At the r²SCAN on HSE06 geometries level, S on O's site next to Sr on Hf's site in monoclinic HfO2 (P21/c) (charge +1, spin 1/2, on the O site with 3 Hf at a mean 2.08 Å, about C1 symmetry, nucleus: S with 2 O at 1.66 to 2.03 Å, 3 Hf at 2.49 to 3.31 Å and 1 Sr at 2.74 Å, part of the defect and with the most spin) (remark: this charge is never the stable one; the isotropic part lacks core polarization) shows an isotropic ³³S hyperfine coupling a of 223 MHz and an axial ³³S hyperfine coupling b (A∥ = a + 2b) of 49.3 MHz. At the HSE06 on r²SCAN geometries level, an In atom (bonded to 5 O; to 4 O without the defect; 2.94 Å from the defect) at interstitial H (charge -1; as a hydroxyl; nearest metals In at 2.7 Å, In at 2.7 Å, In at 2.9 Å, In at 3.3 Å and In at 3.3 Å) in amorphous In-Zn oxide (In:Zn = 5:1) (remark: such values missed their lab check, which had only other elements; a learned potential made the glass; metals trap two of the electrons, and in HSE06 such forms are almost never as stable as charge +1; includes a lasting rearrangement of the glass) shows a quadrupole coupling C_Q of ¹¹⁵In of -248 MHz. At the r²SCAN level, a Ga atom (bonded to 4 O and 1 H; to 5 O without the defect; 1.78 Å from the defect) at an O vacancy holding two H (charge +2; as one H on metal and a hydroxyl; the missing O was bonded to 1 In, 1 Ga and 1 Zn; nearest metals Ga at 2.1 Å, Zn at 2.2 Å, In at 2.7 Å, Ga at 2.8 Å and Zn at 3.1 Å) in amorphous In-Ga-Zn-O (In:Ga:Zn = 1:4:1) (remark: such values missed their lab check; a learned potential made the glass) shows a quadrupole coupling C_Q of ⁷¹Ga of 9.7 MHz and a field-gradient asymmetry η of 0.48. At the HSE06-D3(BJ)//r²SCAN+rVV10 level, the etch step ClF3(g) → ClF2 (on a further N) + F (on the site's own Si), with none of the surface's bonds parted (the first reaction of ClF3 near the Si-N back bond of (*N)SiF3; once the site has reacted with 2 HF) on amorphous Si3N4 terminated with 4.3 F atoms and 4.3 NH groups per nm² (r(Si–F) 1.57, 1.58 and 1.58 Å, r(Si–N) 1.67 Å in the initial state, 1.16 nm² cell) (remark: r2SCAN+rVV10 missed its lab check on barriers; another bond may react more easily; its edge-sharing tetrahedra may be unusually reactive; one patch of a glass that a learned potential made; one site of one small amorphous model; the product is barely a minimum; the surface is metastable, as it has a lower form) shows a reverse barrier of 0.07 eV. According to r²SCAN, decohesion between adjacent (110) planes in cubic intermetallic NiGa (Pm-3m) (interlayer spacing 2.03 Å at the cut, mixed Ni/Ga termination on both faces) has a traction (at a rigid opening of 1.4 Å) of 8.93 GPa, a traction (at a rigid opening of 1.9 Å) of 3.76 GPa, a traction (at a rigid opening of 2.6 Å) of 1.54 GPa and a traction (at a rigid opening of 3.6 Å) of 0.47 GPa. At the HSE level, an N vacancy near the interface of Si3N4 on GaN(1-100) (3.4 Å into the GaN from interface 2, at a site bonded to 4 Ga) (remark: one site in one model; this method missed its lab check) shows an effective correlation energy U (charge 0) of 0.11 eV. At the rev-vdW-DF2 level, an adlayer of NO on Ir(100) (1.19 nm² cell) shows a work function (11.8 per nm²) of 6.09 eV, a mean Bader charge per adsorbate (11.8 per nm²) of -0.36 e, a work function (13.4 per nm²) of 6.26 eV and a mean Bader charge per adsorbate (13.4 per nm²) of -0.37 e. At the optB88-vdW//rev-vdW-DF2 level, the reaction Hf(CH3)2Cp2* → Hf(cyclo[CCHCHCHCH])(CH3)2(Cp)* + H* on Si-terminated HfSi(210) (axes b < c < a) (remark: the same calculation in rev-vdW-DF2 missed its lab check) shows an activation barrier from the adsorbed reactant of 1.02 eV and an energy of the transition state relative to the gas-phase reactant of -0.35 eV. According to ωB97M-V/SMD//B3LYP-D4, the first intermediate in the aqueous cleavage of the Si-N bond of Si(NHSiH3)(NH2)2-NH2 (a cluster model of silicon nitride) by HO2⁻ (keeping its O-O bond) (3 further explicit waters, etchant at 1 mol/L, associative path; at this point: adduct) has a Si-N Wiberg bond order (bond to the leaving group) of 0.61, an intrinsic atomic orbital charge on the central Si of 1.69 e, an intrinsic atomic orbital charge on the leaving N of -1.00 e and a Si-O Wiberg bond order (new bond) of 0.41. At the binary-encounter-Bethe (BEB) theory on G0W0 levels//ωB97X-D3(BJ) level, gaseous AuCl(C2H4) (name: chloro(ethylene)gold) (remark: not checked against measurements) shows a peak total electron-impact ionization cross section of 15.6 Å² and an electron energy at the peak of the ionization cross section of 73 eV. According to r²SCAN, a triply Si-backbonded Si dangling-bond defect with additional Cl close to where Si2N2O meets the (001) face of silicon (1.0 Å from interface 2 on the Si side) (remark: one site in one model; the site was built around H, so may be tight; a lower structure may be missing; not checked against measurements) has a passivation reaction energy (negative if exothermic) exchanging atoms with Cl2 molecules (Fermi level at mid-gap of Si) of -1.39 eV and a passivation reaction energy (negative if exothermic) from HCl, releasing 1/2 H2 (Fermi level at mid-gap of Si) of -0.42 eV. According to LAK on r²SCAN geometries, lead-doped GaAs (F-43m) with a dopant concentration of 6.9×10²⁰ atoms/cm³ (3.12% of the gallium replaced) (without spin-orbit coupling, periodic arrangement of neutral dopant atoms, undoped bulk r2SCAN cell dimensions) (remark: not checked against measurements; its carriers are neither clearly free nor bound) has a magnetic moment per dopant of 0.93 μB, a magnetic moment on Pb of 0.13 μB and a magnetic moment on Pb's neighbors of 0.38 μB. At the r²SCAN level, Mn on Mo sites at the (211) twin boundary in C11b MoSi2 (most energetically favourable site, 1 impurity atom per 0.85 nm²) shows a shortest Mn-Si distance from the solute of 2.44 Å, a shortest Mn-Mo distance from the solute of 3.10 Å, a Bader charge of the Mn solute of 0.21 e, a Hirshfeld magnetic moment of the Mn solute of 1.48 μB and a Voronoi volume of the Mn solute of 13.2 Å³. According to r²SCAN, a Zn atom (bonded to 4 O; 3.97 Å from the defect) at interstitial H (charge -1; as H on metal; nearest metals Ga at 1.6 Å, Zn at 1.8 Å, Zn at 3.0 Å, Ga at 3.4 Å and Ga at 3.4 Å) in amorphous Ga-Zn oxide (Ga:Zn = 2:1) (remark: such values missed their lab check; a learned potential made the glass; usually not the lowest form at this charge) has a quadrupole coupling C_Q of ⁶⁷Zn of 18.0 MHz and a field-gradient asymmetry η of 0.37. According to rev-vdW-DF2, W_Mo in freestanding 1L MoS2 (2H phase, biaxial strain ε = −2%) has a most stable charge with Fermi level in mid gap of 0.00 e. At the r²SCAN+rVV10 level, the etch step (*Si)GeH3 + H(g) → *Si• + GeH4(g) (H• breaking the last Ge-Si back bond, from the Ge side; once the site has reacted with 2 H2) on Si0.5Ge0.5(100)-(2×1), with one H on each dimer atom (at a site with one Ge that starts bonded to H at 1.53, H at 1.53, H at 1.54 and Si at 2.40 Å, whose 2.40 Å bond breaks, 1.22 nm² cell) (remark: its k-points omit Γ, so the gap may be too wide; may include the relief of strain in an etched pit; one random arrangement of the alloy) shows a highest occupied level of the slab (after the step, with any gaseous product gone, relative to vacuum) of -4.73 eV and a lowest unoccupied level of the slab (after the step, with any gaseous product gone, relative to vacuum) of -3.97 eV. At the r²SCAN+rVV10 on rescaled PBEsol geometries level, the step edge parallel to [011] between (100) terraces of cubic Ni (Fm-3m) (no reconstruction, monolayer-high, from the (3 -1 1) vicinal surface with 3.7 Å wide terraces) (remark: such dipoles came out smaller than the few measured ones) shows a step dipole moment per period (positive if it lowers the work function) of 0.122 D. At the optB86b-vdW on r²SCAN geometries level, Rh dissolved in cubic nickel silicide Ni3Si (Pm-3m) (chemical-potential range limited by precipitation of the pure elements or by vacancies forming spontaneously, without other compounds as competing phases) (remark: not checked against measurements) shows an equilibrium activation energy of diffusion as an interstitial, from its most stable site (Ni-rich) of 4.35 eV and an equilibrium activation energy of diffusion as an interstitial, from its most stable site (Si-rich) of 4.96 eV. At the DD-PBE0 on HSE06 geometries level, the point defect Li_Ga in β-Ga2O3 (charge +1, spin 3/2, on the Ga site with 4 O at a mean 1.84 Å, about Cs symmetry, nucleus: O with 2 Ga at 1.89 to 2.01 Å and 1 Li at 1.92 Å, 2.98 Å from the atom with the most spin, mean of 2 alike) (remark: the ground state is unsure) shows an isotropic ¹⁷O hyperfine coupling a of -20.7 MHz, an axial ¹⁷O hyperfine coupling b (A∥ = a + 2b) of -42.0 MHz, a quadrupole coupling eQVzz/h of ¹⁷O of -12.4 MHz and a net spin on the atom (in its Voronoi cell) of 0.826 electrons. According to r²SCAN-D4/SMD//B3LYP-D4, F⁻ attack on a TaO(OH)2-OTaO(OH)2 cluster representing Ta2O5 with Ta–O bond rupture in aqueous medium (2 additional explicit H₂O, etchant at 1 mol L⁻¹, path starting with binding of the new group at the metal center) (remark: this method missed its lab check; in ωB97M-V/SMD it lies below a neighboring minimum, so is no barrier from that side; includes the metal's uptake of water; the metal may hold too few waters; forms with a further bridge, which can be much lower, were left out) has a Gibbs energy of the second transition state relative to the separated reactants (Ta-O breaks, 25 °C) of -57.3 kJ/mol. According to rev-vdW-DF2, AlH(N(CH3)3) adsorbed on Al/Cu-terminated η2-CuAl(001) (axes b < c < a) has a work function change on adsorption (one adsorbate per 1.23 nm²) of -1.34 eV and a highest harmonic wavenumber of the adsorbate of 3040 cm-1. At the harmonic transition-state theory on RPBE//rev-vdW-DF2 level, SiCl4(ads) → SiCl3(ads) + Cl(ads) on acac-precovered (1.9 nm⁻²) Ni/Si-terminated NiSi(111) (1.54 nm² cell, acac: acetylacetonate) (remark: the barrier may be too low, as DFT didn't follow the whole path; may be too fast, as any rise to the separated fragments isn't counted; the reactant is unbound in this method, so this means little) shows a log10 of the forward rate constant in s⁻¹ (200 °C) of 4.6, a log10 of the forward rate constant in s⁻¹ (300 °C) of 6.2 and a log10 of the forward rate constant in s⁻¹ (400 °C) of 7.3. At the r²SCAN+rVV10 level, O2 on the (111) face of fluorinated bixbyite In2O3 with 10.1 F/nm² (undissociated, 0.56 molecules/nm²) (remark: one of several forms of this termination) shows a deformation energy of the surface of 0.02 eV, a deformation energy of the adsorbate of 0.00 eV, an interaction energy of the deformed adsorbate and surface of -0.32 eV, a nonlocal dispersion term of the adsorption energy of -0.13 eV, a zero-point energy change on adsorption of 0.03 eV and a highest harmonic wavenumber of the adsorbate of 1612 cm-1. According to r²SCAN+rVV10, diamond(111), with one H on each top C atom, after replacing 1.1 H per nm² by Cl (0.88 nm^2 surface supercell) (remark: from a provisional projection) has a mean ICOHP of the intact back bonds to C before the modification (surface C bonded to 1 Cl of the added atoms) of -10.78 eV and a mean ICOHP of the intact back bonds to C after the modification (surface C bonded to 1 Cl of the added atoms) of -10.95 eV.